We ran GGA-PBEsol on FeSi-type AlPt (shear strain of +1.5% between the [110] and [001] directions) (remark: without LO-TO splitting) and found that its highest Γ-point phonon frequency is 348 1/cm.
When TiW [P21/m] is calculated with GGA-PBEsol, the density of states within about 0.2 eV of the Fermi energy is 1.166 states/eV per atom, the Fermi velocity averaged over the Fermi surface is 3.282 10⁵ m/s, the orientationally averaged unscreened plasma frequency is 5.421 eV and the ρ × λ (directional average) is 7.256 10⁻¹⁶ Ω m².
We ran r²SCAN on InO₂Rb [R-3m, rhombohedral] and found that its atomic volume is 16 Å3/atom.
When LaYTl2Te4 [P2/m] is calculated with GGA-PBEsol, the effective mass of electrons is 0.57 m₀.